{"compound": "a shorted capacitor of polar (Pca21) Hf0.5Zr0.5O2 (111) between Ru(0001) electrodes", "system": "6 cation planes thick, ordered alloy, hcp Ru strained to fit the film, abrupt single-domain model, polarization counted from cubic fluorite, with Sn in place of all the outermost cations at its top interface, polarized toward the top interface, planes counted from the interface that the polarization points away from", "method": "r2SCAN+rVV10", "remark": "not checked against measurements", "LDOS at EF (cation plane 1) [per eV per cation]": 0.083, "LDOS at EF (cation plane 2) [per eV per cation]": 0.0048, "LDOS at EF (cation plane 3) [per eV per cation]": 0.00023, "LDOS at EF (cation plane 4) [per eV per cation]": 0.00036, "LDOS at EF (cation plane 5) [per eV per cation]": 0.0069, "LDOS at EF (cation plane 6) [per eV per cation]": 0.078}